optB88-vdW//rev-vdW-DF2 run on the reaction Ru(C2H5)Cp(CO)* → RuCp(CO)* + C2H5* on Ru(10-15) (remark: this method puts whole depositions too far uphill) finished: reaction energy E_rxn, non-interacting separate adsorbates = -0.67 eV
r2SCAN+rVV10//rev-vdW-DF2 run on Ir(C2H4)Cl2* → IrCl2* + C2H4* on Ir(111) (remark: this method puts whole depositions too far uphill; a bond is so stretched that an adsorbate may be little more than its pieces) finished: reaction energy E_rxn, non-interacting separate adsorbates = -0.13 eV
RPBE//r2SCAN+rVV10 run on SiO2(101) (α-cristobalite) with a surface hydroxyl density of 4.9 nm⁻² in the form of single silanols, etch step (*NH)(*O)2SiF + H(g) → (*O)2SiHF + *NH• (H• breaking the Si-N back bond, from the Si side; NH in place of one of the site's O neighbours), simulation cell with a 1.63 nm² cross-section parallel to the surface (remark: not checked against measurements; the product is barely a minimum) finished: energy change from the separated reactants to the product = 1.74 eV
rev-vdW-DF2//r2SCAN+rVV10 run on otherwise H-covered Si(001)-2×1 with rebonded SB steps, reaction SbH3(g) → SbH2* + H* (dissociative adsorption) at two neighbouring rebonded atoms at a step's foot (bare Si and bare Si), 4.73 nm² cell (remark: not checked against measurements) finished: energy change on going from the separated reactants to the product = -2.83 eV